Computed values

According to PBEsol ΔSCF on r2SCAN+rVV10 geometries, a surface Al atom (bonded to 6 Ru and 2 Al, and to Ru of the adsorbate; 0.1 Å below the adsorbate-free surface's top heavy atom; one of 2 alike) beside intact adsorbed RuCp2 on RuAl(110) (clean surface) (1.00 nm⁻² coverage) (remark: its lab check passed, but had no case like this; partly dissociated, with a bond stretched by over 18%; at best metastable, as a reacted form is lower) has a XPS chemical shift of Al 2p3/2 from the substrate component of 0.12 eV.

At the RPBE//rev-vdW-DF2 level, the elementary step cyclo[C(CH3)(SiCl)CHCHCHCH]* → (MeCp)* + SiCl* on Si-terminated (210) HfSi in the b < c < a axis convention (remark: not checked against measurements) shows a reaction energy with each species adsorbed separately of -0.31 eV.